According to hybrid DFT (HSE06), Ru7Ge3Si in P-6m2, no. 187 has a net magnetic moment of 0.39 μB per atom. At the hybrid DFT (HSE06) level, Ni8As2P in C2/m, no. 12 shows a density of states within about 0.4 eV of the Fermi level of 0.315 states/eV per atom. According to hybrid DFT (HSE06), NaBaVF6 in P312, no. 149 (+1% biaxial strain in the (0001) plane, other dimensions held) has a calculated band gap of 3.73 eV. At the DFT-PBEsol level, NiAs-type scandium monotelluride shows an elastic Debye temperature of 284.5 K.